DFT results

At the BEEF-vdW level, TaMnPt6 (No. 123) shows an electronic density of states near the Fermi level (within about 0.4 eV) of 0.503 states/eV per atom, an electron spin polarization in an energy window around EF of 17.36 % and a highest spin moment of any atom of 4.030 μB.
At the PET-OMat-S+D3(BJ) (machine-learned potential) level, Sb4SeSTe4 (No. 6) shows a cell volume per atom of 29.5 Å³ per atom.